First-principles data

formula & case & method & mean titanium–carboxyl oxygen bond length [Å] & mean Ti–O(water) bond distance [Å] & n_HB donated to outer-shell waters & n_HB accepted from outer-shell waters \\
\hline
[Ti(C2H3O2)(H2O)5]²⁺ complex in water & pentagonal bipyramidal, doublet, ligand bound by 2 carboxyl O; ligand, in any protonation state: acetate & B3LYP-D4/C-PCM with 12 explicit outer waters & 2.198 & 2.109 & 10 & 4 \\